Calculated properties

| compound | case | method | remark | threshold defect concentration (lowering the lattice thermal conductivity at 300 K by 10%) [cm⁻³] | threshold defect concentration (lowering the lattice thermal conductivity at 300 K by 50%) [cm⁻³] |
|---|---|---|---|---|---|
| zinc-blende SiC | lithium replacing silicon, charge q = 0, 2S = 3 | HSE06 (partly with r2SCAN force constants) + T-matrix and Boltzmann transport | the same calculation in r2SCAN missed its lab check; leaves out scattering by the defect's spin or reorientation; may not be converged in the phonon mesh; the change in the bonds probably reaches beyond the atoms calculated; from a small supercell, whose images affect the defect strongly | 4.1e+18 | 6.6e+19 |